Calculated properties

BEEF-vdW gives the point defect Ru_Fe (10-fold site) in Fe2Te (P-3m1, No. 164) (on 1 of 16 sublattice sites) a density of states within about 0.4 eV of the Fermi level of 0.891 states/eV per atom, a spin polarisation near the Fermi level of -26.24 %, a net spin moment of the cell of 31.84 μB and a largest spin moment on one atom of 2.450 μB.

BLYP gives the (101) facet of CoGe2 (cobalt digermanide) (I4/mcm, No. 140) (5.6 Å thin film) a work function of 4.08 eV.

r2SCAN gives the (101) surface of Fe6Co2N (I4/mmm) (16.5 Å film) a work function of 4.69 eV.

vdW-DF2 gives Ba2AuZn3 (Fmmm) a density of states within about 0.4 eV of the Fermi level of 0.736 states/eV per atom.

r2SCAN gives Co substituting for Pd (site 5 of 5) in MnPd12Au3 (P4/mmm) (1 in 24) (remark: doubtful) a net spin moment of the cell of 15.25 μB.

GW (G₀W₀@r²SCAN) gives Y4Zn2Ge2AsN7 (P1) (middle pair) (remark: doubtful: the cells may differ in a second way, such as a distortion that only some of them made, so their differences needn't come from the stated change) a computed widest gap near the Fermi level of 1.891 eV and a computed gap between filled and empty levels of 1.891 eV.

PBEsol predicts that the (010) facet of Ir6Zn5Ge (Cmmm, No. 65) (6.4 Å thin film) has a work function of 5.06 eV.

AM05 gives the point defect V_Al^{0} (9-fold site) in FeAl3Si2 (I4cm, No. 108) (24-atom supercell, referenced to the pure elements) (remark: doubtful: it includes the strain energy of another functional's geometry) a formation energy of 1.53 eV.

WC gives the point defect In_Sn (site 1 of 2) in ordered Sn0.2Ge0.8 (Cm, No. 8) (on 1 of 6 sublattice sites) a density of states within about 0.4 eV of the Fermi level of 0.138 states/eV per atom.

HSE06 predicts that the (10-10) facet of RhAl6Ge2 (P-62m, No. 189) (17.5 Å thin film) has a computed band gap of 0.00 eV.

DD-PBE0 predicts that CaTiIrGa (F-43m, No. 216) has a computed band gap of 0.92 eV.

HSE06 gives the (010) facet of Ca2CdSb2 (Pnma, No. 62) (4.6 Å thin film) an electron affinity of 3.14 eV.

PBEsol predicts that Sc3Rh2PdGa3 (P-62m, No. 189) has a volume of 16.5 Å³ per atom.

HSE06+D3 predicts that an atomically thin sheet of Sn2PtS6 (C2/m, No. 12) (2-layer slab) has a computed band gap of 2.43 eV.

PBEsol gives the (110) facet of HfAuCuIn (F-43m, No. 216) (9.2 Å thin film) a work function of 4.56 eV.

PBEsol gives PdCu3N (Pm-3m) a density of states within about 0.4 eV of the Fermi level of 0.126 states/eV per atom.

r2SCAN predicts that the point defect C_B in Sc2FeIr5B2 (P4/mbm, No. 127) (on 1 of 8 sublattice sites) has a substitution energy of 2.54 eV.

r2SCAN gives S substituting for O (3-fold site) in PdAgO3 (Cmmm) (1 in 18) a substitution energy of 1.17 eV.

r2SCAN predicts that Ge substituting for In in ZnIn2 (Fm-3m) (1 in 16) (remark: doubtful) has a density of states within about 0.4 eV of the Fermi level of 0.303 states/eV per atom.

rev-vdW-DF2 gives Mg2Cd6S3Se5 (Cm) a computed widest gap near the Fermi level of 0.859 eV and a computed gap between filled and empty levels of 0.859 eV.

r2SCAN gives a slab cut parallel to the (0001) plane of Ir (iridium) (thickness of about 13 Å, with substitution of the outermost Ir by Ru) a density of states within about 0.2 eV of the Fermi level of 1.110 states/eV per atom.

PBEsol gives the (001) facet of HfCoGe (Pnma, No. 62) (10.7 Å thin film) a surface energy of 2.71 J/m².

r2SCAN predicts that the (101) facet of Zr4AuAg (P4/mmm, No. 123) (12.5 Å thin film) has a work function of 3.24 eV.

r2SCAN predicts that the (11-20) surface of Ge4C (R-3m) (5.6 Å film) has a work function of 4.65 eV.

WC gives the (100) facet of SrScSb (P4/nmm, No. 129) (9.0 Å thin film) a density of states within about 0.2 eV of the Fermi level of 1.097 states/eV per atom.

HSE06 gives the (110) facet of Zr5TaZn4 (P4/mmm, No. 123) (7.1 Å thin film) (remark: doubtful: it includes the strain energy of another functional's geometry) a surface energy of 1.88 J/m².

AM05 predicts that Y2Pt4ZnGa3 (C222, No. 21) has a density of states within about 0.4 eV of the Fermi level of 0.474 states/eV per atom.

r²SCAN+rVV10 predicts that the point defect Se_P (site 2 of 4) in In6GaP7 (P1, No. 1) (on 1 of 14 sublattice sites) has a computed widest gap near the Fermi level of 0.956 eV and a computed gap between filled and empty levels of 0.000 eV.

PBEsol gives a sheet of Sb4STe5 an electron affinity of 4.34 eV.

r²SCAN+rVV10 predicts that an atomically thin sheet of CaTlI3 (P2_1/m, No. 11) (3-layer slab) has an ionization potential of 6.14 eV.

PET-MAD-S 1.6 (machine-learned potential) gives the point defect Ga_Si in LaAu6Si2 (P4/mmm, No. 123) (on 1 of 8 sublattice sites) a substitution energy of -0.12 eV.

PBEsol gives the (11-20) facet of Ru5Ni3 (P-6m2, No. 187) (4.0 Å thin film) a work function of 4.54 eV.